Computed values

MACE-MPA-0+D3(BJ) (machine-learned potential) run on KNaBiNbO6 in F-43m (remark: doubtful: the cell and its end members may not have kept one structure) finished: ΔE_mix vs. Fm-3m K2BiNbO6 and Fm-3m Na2BiNbO6 = 2.853 meV/atom